r²SCAN predicts that Nb15HgN16 (space group Fmm2) has an average volume per atom of 10.8 A^3/atom.

HSE06 predicts that CdBaPF (space group P4/nmm) has a HSE06 hole complexity factor of 3.1, a minimum effective mass of holes over all directions at the HSE06 level of 0.50 m0, a minimum same-k energy spacing between the topmost valence band and the next near the valence band maximum in HSE06 of 0.05 eV, an assured hole Fermi surface complexity factor (HSE06) of 3.1 and an assured hole density-of-states effective mass (HSE06) of 1.61 m0.

r²SCANh gives Nb12Bi3BO36 (space group Cm) a calculated band gap with SOC of 3.60 eV, a theoretical density of 5.70 g/cm^3 and a decomposition energy ΔEd (compound minus competing phases) of 80 meV per atom.

r²SCAN+rVV10 gives Bi2SeS2 (100) (space group Pnma) an IP of 5.61 eV.

r²SCAN predicts that Ca2Ni3Ga5 (space group Ibam) (remark: the magnetic order is undecided) has a maximum local magnetic moment of 0.12 Bohr magnetons, a μ_0M_s of 0.01 T, an abs((N_↑ − N_↓)/(N_↑ + N_↓)) at EF of 3 % and an energy gain of the FM state over the most stable alternative spin configuration of 0.0 meV per magnetic atom.

r²SCAN predicts that PtBaSb (space group P-6m2) has a theoretical density of 8.42 g/cm^3, a decomposition energy ΔEd (compound minus competing phases) of -65 meV per atom, an E_coh per atom of 4.50 eV/atom and a DOS at the Fermi level of 0.60 per eV per atom.

r²SCAN gives Mo2AlGe3 (space group P1) a formation energy E_f of the most favorable swap defect between two different elements of -0.13 eV.

r²SCAN predicts that GaBeCuSe3 (space group Cm) has a formation enthalpy of -0.67 eV/atom.

band alignment in G0W0 (on r²SCAN's bands) gives tetragonal double perovskite WCaSr2O6 (100) (remark: about 0.5 eV less on a face of like energy; the crystal distorts in a learned potential) a quasiparticle ionisation energy (IE) from G_0W_0 of 7.61 eV and an E_vac − E_CBM (G_0W_0) of 2.49 eV.

RPBE gives AlCo3Mn2 (100) (space group Cmmm) a work function φ of 4.51 eV.

HSE06 predicts that Ba2AsO3N (space group Pnma) has a calculated minimum vertical gap between the valence and conduction bands of 4.56 eV and a calculated band gap with SOC of 4.55 eV.

r²SCAN gives GaAu2BO4 (213) (space group I-4) (remark: perhaps lowered by a distortion) a surface energy of 0.23 J/m2.